Computed values

According to r²SCAN+rVV10, AlN(10-10), with one NH2 on each top Al and one H on each top N, after adsorbing 2.2 HCl per nm² (0.93 nm² cell) (remark: from a provisional projection) has a mean H-N ICOHP (added H bonded to 1 N) of -8.64 eV and a mean H-N bond order ICOBI (added H bonded to 1 N) of 0.78.

According to r²SCAN+rVV10, aminated m-HfO₂(001) (initially 3.8 μ-NH₂ nm⁻² and 3.8 μ-OH nm⁻²) at an adsorbed HF coverage of 7.6 nm⁻² (1.05 nm² cell) (remark: a rebuilt layer, which a real surface needn't reach; from a provisional projection; the starting surface has a lower form) has a mean H-N ICOHP (added H bonded to 1 N) of -8.50 eV and a mean H-N bond order ICOBI (added H bonded to 1 N) of 0.79.